First-principles data

Q: What does PBEsol give for an indium-for-zinc substitution in ZnTiO3 (space group P-1, no. 2) (1 out of 6)?
A: The net spin moment of the cell is 1 μB and the largest spin moment on one atom is 0.173 μB.

Task: estimate the r²SCAN result for a neutral Nb vacancy in BNbO4 (space group I41/amd) (36-atom cell) (remark: doubtful: the moment doesn't fit the electron count, so bands are partly filled on this k-mesh).
Answer: net spin moment of the cell 2.419 μB and largest spin moment on one atom 0.429 μB

Q: What does PBE give for a germanium-for-phosphorus substitution in hexagonal Na3P (1 out of 6)?
A: The net spin moment of the cell is 1 μB and the largest spin moment on one atom is 0.737 μB.

Q: What does PBE give for a zinc-for-gallium substitution (site 3 of 5) in Ga5AlN6 (space group Cm, no. 8) (10% Zn substitution) (remark: doubtful)?
A: The net spin moment of the cell is 0.107 μB and the largest spin moment on one atom is 0.025 μB.

Task: estimate the PBE+U result for a lithium-for-manganese substitution in a sheet of MnBr2 (25% Li substitution).
Answer: net spin moment of the cell 14 μB and largest spin moment on one atom 4.433 μB

Q: What does LDA give for a neutral interstitial hydrogen atom in SnO (space group Pmn2_1, no. 31) (biaxially strained by +2.4% in the (010) plane, cell of 32 atoms) (remark: doubtful)?
A: The net spin moment of the cell is 0.471 μB and the largest spin moment on one atom is 0.154 μB.

Task: estimate the PBE result for an antimony-for-silicon substitution in α-quartz SiO2 (space group P3_221, no. 154) (1 out of 9).
Answer: net spin moment of the cell 1 μB and largest spin moment on one atom 0.212 μB

Q: What does r2SCAN+D3(BJ)-ATM give for a neutral In-on-Se antisite (site 3 of 3) in In3GaSe3S (space group P3m1) (32-atom cell)?
A: The net spin moment of the cell is 1 μB and the largest spin moment on one atom is 0.138 μB.

Task: estimate the PBE+D3(BJ) result for Br substituting for Se in SnWS3Se (space group P3m1) (1 in 4) (remark: doubtful).
Answer: net spin moment of the cell 0.314 μB and largest spin moment on one atom 0.068 μB

Task: estimate the r²SCAN result for a molybdenum-for-antimony substitution in Na3SbSeS3 (space group R3m, no. 160) (1 out of 4).
Answer: net spin moment of the cell 1 μB

Q: What does r²SCAN give for neutral antimony on the manganese site in half-Heusler MnPtSb (24-atom supercell)?
A: The net spin moment of the cell is 29.91 μB and the largest spin moment on one atom is 4.155 μB.

Task: estimate the PBE result for a gallium-for-zinc substitution in Mg4ZnO5 (space group R-3m, no. 166) (1 out of 4) (remark: doubtful).
Answer: net spin moment of the cell 0.125 μB and largest spin moment on one atom 0.026 μB

Task: estimate the r2SCAN+D3(BJ)-ATM result for a selenium-for-chlorine substitution in Ac2O2BrCl (space group P4mm, no. 99) (1 out of 4).
Answer: net spin moment of the cell 1 μB and largest spin moment on one atom 0.637 μB

Q: What does PBE give for a neutral oxygen vacancy defect (next to 2 Nb) in B-Nb2O5 (28-atom supercell)?
A: The net spin moment of the cell is 1.994 μB and the largest spin moment on one atom is 0.377 μB.

Task: estimate the PBE result for a neutral hafnium vacancy defect (site 1 of 2) in SnHf2SiO8 (space group Imm2, no. 44) (24-atom supercell).
Answer: net spin moment of the cell 3.998 μB and largest spin moment on one atom 0.369 μB

Q: What does r²SCAN give for a neutral interstitial fluorine atom in MgZn3O4 (space group Pm-3m, no. 221) (32-atom supercell)?
A: The net spin moment of the cell is 1 μB and the largest spin moment on one atom is 0.478 μB.

Task: estimate the PBEsol result for a fluorine-for-oxygen substitution (site 2 of 3) in Li3CrO4 (space group Pmn2_1, no. 31) (12.5% F substitution).
Answer: net spin moment of the cell 3 μB and largest spin moment on one atom 1.716 μB

Q: What does mBJ give for C substituting for N (site 2 of 8) in Si5GeN8 (space group Pm) (1 in 16)?
A: The net spin moment of the cell is 1 μB and the largest spin moment on one atom is 0.416 μB.

Task: estimate the LDA result for an iron-for-molybdenum substitution (site 2 of 4) in Mo4S3Se2Te3 (space group P3m1, no. 156) (1 out of 12) (remark: doubtful: the moment doesn't fit the electron count, so bands are partly filled on this k-mesh).
Answer: net spin moment of the cell 1.681 μB and largest spin moment on one atom 1.289 μB

Q: What does r2SCAN+D3(BJ)-ATM give for neutral tantalum on the scandium site in wolframite-type ScTaO4 (space group P2/c, no. 13) (24-atom supercell)?
A: The net spin moment of the cell is 2 μB and the largest spin moment on one atom is 0.551 μB.

Q: What does LDA give for a neutral gallium vacancy defect in In2GaN3 (space group C2/m, no. 12) (biaxially strained by +2.25% in the (10-10) plane ({211} in cubic notation), cell of 24 atoms) (remark: doubtful)?
A: The net spin moment of the cell is 0.383 μB and the largest spin moment on one atom is 0.046 μB.

Task: estimate the PBE result for an oxygen-for-fluorine substitution in Cs2CuF6 (space group Fm-3m, no. 225) (16.7% O substitution).
Answer: net spin moment of the cell 0.776 μB and largest spin moment on one atom 0.442 μB

Q: What does r²SCAN give for a neutral chlorine vacancy defect (site 1 of 2) in K5Cl4I (space group C2/m, no. 12) (30-atom supercell) (remark: doubtful)?
A: The net spin moment of the cell is 1 μB.

Task: estimate the PBEsol result for Ga substituting for Pb in tetragonal PbTiO3 (space group P4mm) (1 in 6) (remark: doubtful).
Answer: net spin moment of the cell 0.998 μB and largest spin moment on one atom 0.367 μB

Q: What does BLYP give for a selenium-for-chlorine substitution (next to 6 K) in K2NaCl3 (space group P-3m1, no. 164) (+1.5% (0001) biaxial strain ({111} of the parent cubic lattice), 16.7% Se-doped)?
A: The net spin moment of the cell is 1 μB and the largest spin moment on one atom is 0.814 μB.

Q: What does r2SCAN+rVV10 give for a neutral tungsten vacancy defect in MoWSSe3 (space group P3m1, no. 156) (24-atom supercell) (remark: doubtful: the moment doesn't fit the electron count, so bands are partly filled on this k-mesh)?
A: The net spin moment of the cell is 1.125 μB and the largest spin moment on one atom is 0.116 μB.

Task: estimate the r2SCAN+D3(BJ) result for neutral zinc on the aluminum site in Zn2GaAl3O8 (space group R-3m, no. 166) (28-atom supercell).
Answer: net spin moment of the cell 1 μB and largest spin moment on one atom 0.121 μB

Task: estimate the LDA result for a neutral oxygen vacancy defect (next to 1 Ti) in BaSrTiSnO6 (space group Pmm2, no. 25) (30-atom supercell).
Answer: net spin moment of the cell 1.996 μB and largest spin moment on one atom 0.316 μB

Q: What does PBE give for a neutral indium vacancy defect in InGaO3 (space group R32, no. 155) (40-atom supercell)?
A: The net spin moment of the cell is 2.999 μB and the largest spin moment on one atom is 0.424 μB.

Task: estimate the PBEsol result for a neutral interstitial fluorine atom in NiO (space group R-3m, no. 166) (28-atom supercell).
Answer: net spin moment of the cell 1.002 μB and largest spin moment on one atom 1.282 μB

Task: estimate the PBE result for a phosphorus-for-oxygen substitution (next to 1 Ga and 3 Sc) in ScInGa2O6 (space group P-3m1, no. 164) (1 out of 18).
Answer: net spin moment of the cell 1 μB and largest spin moment on one atom 0.305 μB

Q: What does PBE give for C substituting for N (next to 3 Al and 1 Ta) in Al3Ta3N8 (space group R-3m) (1 in 16)?
A: The net spin moment of the cell is 0.998 μB and the largest spin moment on one atom is 0.312 μB.